Simulation summary

PET-OMat-S (machine-learned potential) gives Ni3Sn2Sb2 (space group C2/m) a frequency of the lowest Γ-point optical mode (negative values denote imaginary frequencies) of 87.90 1/cm.
MEAM (force field) gives Fe3Co2Ni (space group P4/mmm) a frequency of the lowest Γ-point optical mode (negative values denote imaginary frequencies) of 149.2 1/cm.
SevenNet-0 (machine-learned potential) gives Li3GaAl2O6 (space group C2/m) a frequency of the lowest Γ-point optical mode (negative values denote imaginary frequencies) of 167.2 1/cm.
DFT-PBEsol gives MgScGaO4 (space group R3m) a frequency of the lowest Γ-point optical mode (negative values denote imaginary frequencies) of 119.3 1/cm.
DFT-PBEsol predicts that Sn2GeSi (space group R3m) has a frequency of the lowest Γ-point optical mode (negative values denote imaginary frequencies) of 43.29 1/cm.
DFT-PBEsol predicts that In2CS (space group P3m1) has a frequency of the lowest Γ-point optical mode (negative values denote imaginary frequencies) of 65.06 1/cm.
PET-MAD-S 1.6+D3(BJ) (machine-learned potential) gives In5P2As3 (space group R3m) a frequency of the lowest Γ-point optical mode (negative values denote imaginary frequencies) of 31.77 1/cm.
DFT-PBEsol predicts that YSc2N3 (space group Immm) has a frequency of the lowest Γ-point optical mode (negative values denote imaginary frequencies) of 152.8 1/cm.
DFT-PBEsol predicts that Sr2ScVO6 (space group I4/m) has a frequency of the lowest Γ-point optical mode (negative values denote imaginary frequencies) of 36.85 1/cm, a relative permittivity εr (electronic contribution, averaged over directions) of 6.548 and a static refractive index n(0) averaged over directions of 2.559.
PET-OMat-S+D3(BJ) (machine-learned potential) predicts that Sc4InN5 (space group I4/mmm) has a frequency of the lowest Γ-point optical mode (negative values denote imaginary frequencies) of 110.1 1/cm.
DFT-PBE predicts that In2GaAl2Sb5 (space group Imm2) has a frequency of the lowest Γ-point optical mode (negative values denote imaginary frequencies) of 39.39 1/cm.
DFT-PBEsol gives Ga2AlNP2 (space group Imm2) a frequency of the lowest Γ-point optical mode (negative values denote imaginary frequencies) of 89.52 1/cm.